crystal	method	remark	result
Gd2Ti2O7 (110) (Fd-3m) on a ZnAl2S4 (110) (Fd-3m) substrate	r2SCAN+rVV10	-	work of separation 0.835 J/m^2; shortest nearest-neighbour distance across the interface 1.80 Å; interface dipole potential -2.05 eV
P6/mmm TaB2(0001) on P4/mmm CoPt(101)	r2SCAN+rVV10	-	work of separation 5.29 J/m^2; shortest nearest-neighbour distance across the interface 2.45 Å; ΔΦ (TaB2 relative to CoPt) -0.213 eV
Pm-3m ZrRh3(100) on Fm-3m TiN(100)	r2SCAN+rVV10	-	work of separation 2.84 J/m^2; shortest nearest-neighbour distance across the interface 2.08 Å; ΔΦ (ZrRh3 relative to TiN) 1.96 eV
Au (100) (Fm-3m) on a CaIn2P2 (0001) (P63/mmc) substrate, coincidence cell 2	r2SCAN+rVV10	this method failed a lab check: work of separation	work of separation 2.35 J/m^2
Pd (100) (Fm-3m) on a Lu2O3 (100) (Ia-3) substrate	r2SCAN+rVV10	this method failed a lab check: work of separation	work of separation 1.55 J/m^2
Nb5Te4 (100) (I4/m) on a CeO2 (110) (Fm-3m) substrate	r2SCAN+rVV10	this method failed a lab check: work of separation	work of separation 0.707 J/m^2
Fm-3m ZrN(100) on I41/amd HfSiO4(101), fit 2	r2SCAN+rVV10	this method failed a lab check: work of separation	work of separation 1.72 J/m^2
CaCd2P2 (0001) (P-3m1) on a WSe2 (0001) (P63/mmc) substrate	r2SCAN+rVV10	-	work of separation 0.404 J/m^2; shortest nearest-neighbour distance across the interface 2.99 Å; interface dipole potential 0.222 eV
MoO2 (001) (P42/mnm) on a PbS (100) (Fm-3m) substrate, coincidence cell 2	r2SCAN+rVV10	this method failed a lab check: work of separation	work of separation 1.02 J/m^2
NiSi2 (110) (Fm-3m) on a BP (110) (F-43m) substrate	r2SCAN+rVV10	this method failed a lab check: work of separation	work of separation 2.39 J/m^2
Mo3Si (111) (Pm-3n) on a NiMnSb (111) (F-43m) substrate	r2SCAN+rVV10	-	work of separation 4.27 J/m^2; shortest nearest-neighbour distance across the interface 2.23 Å; ΔΦ (Mo3Si relative to NiMnSb) 0.470 eV
Fd-3m LaMg2(110) on I41/amd Sn(100)	r2SCAN+rVV10	-	work of separation 2.00 J/m^2; shortest nearest-neighbour distance across the interface 2.83 Å; ΔΦ (LaMg2 relative to Sn) -0.555 eV
TiC (100) (Fm-3m) on a LaTaO4 (001) (P21/c) substrate	r2SCAN+rVV10	this method failed a lab check: work of separation	work of separation 0.757 J/m^2
Sb (0001) (R-3m) on a ScS (100) (Fm-3m) substrate	r2SCAN+rVV10	-	work of separation 0.749 J/m^2; shortest nearest-neighbour distance across the interface 3.03 Å; ΔΦ (Sb relative to ScS) 1.55 eV
Nd (0001) (P63/mmc) on a RbTmS2 (10-14) (R-3m) substrate	r2SCAN+rVV10	this method failed a lab check: work of separation	work of separation 0.862 J/m^2
Ba2TiO4 (10-1) (P21/c) on a PbS (110) (Fm-3m) substrate	r2SCAN+rVV10	-	work of separation 0.865 J/m^2; shortest nearest-neighbour distance across the interface 2.29 Å; interface dipole potential -0.830 eV